DFT results

compound & symmetry & system & method & remark & result \\
\hline
Rh2Sb & No. 62 & (100) surface, 8.5 Å film & r2SCAN & - & mean density of states in a window of roughly ±0.4 eV centred on E_F 0.815 states/eV per atom \\
Ga2Si2O7 & No. 12 & - & r2SCAN & - & calculated electronic band gap 4.56 eV \\
InNbO3 & - & In_{Nb}⁰ in a sheet, 30-atom cell & HISS & doubtful: differences from other cells or methods may come from unequal k-meshes, smearings or other settings & highest spin magnetic moment among all atomic sites 0.191 μB \\
Ti6CoCu & No. 139 & - & r2SCAN & - & a-axis lattice constant 4.208 Å; lattice parameter c 13.77 Å; density 5.579 g cm⁻³; average nearest-neighbor distance 2.664 Å; minimum distance between any two atoms 2.608 Å \\
4Hb-TaS2 & P63/mmc & - & optB88-vdW & - & mean density of states in a window of roughly ±0.4 eV centred on E_F 0.545 states/eV per atom \\
LaAuN & No. 129 & - & PET-OMat-S (machine-learned potential) & - & K_0 104 GPa \\
BaMg2Si2 & No. 139 & (100) surface, 6.9 Å film & vdW-DF-cx & - & calculated electronic band gap 0.00 eV \\
2H-GaS & - & Ge_{S}, 1 in 16 & HSE06+D3(BJ) & doubtful: it includes the strain energy of another functional's geometry & substitution energy 3.72 eV \\
ScAsSe & No. 62 & (001) surface, 18.1 Å film & HSE06 & - & E_surf 0.65 J/m² \\
ordered CaZn2Ga1.5Al0.5 & No. 21 & In_{Ga} (5-fold site), 1 in 9 & AM05 & - & mean density of states in a window of roughly ±0.4 eV centred on E_F 0.329 states/eV per atom \\
Y4Ag & I4/m & Pb substituting for Ag, 1 in 5 & HSE06 & - & mean density of states in a window of roughly ±0.4 eV centred on E_F 1.044 states/eV per atom \\
Pt2PdNi4 & No. 160 & - & EAM (force field) & - & atomic volume 12.8 A^3/atom \\